First-principles data

CuHg₂GaS₄ [I4̄] by r2SCAN -> r2SCAN gap without the coupling 0.18 eV
SrPtO₃ [P6₃mc] by r2SCAN -> r2SCAN gap without the coupling 2.33 eV
Rh₂SeSCl₂ [Cm] by r2SCAN -> r2SCAN gap without the coupling 1.03 eV
Y₃AsO₆ [Cmc2₁] by r2SCAN -> r2SCAN gap without the coupling 3.24 eV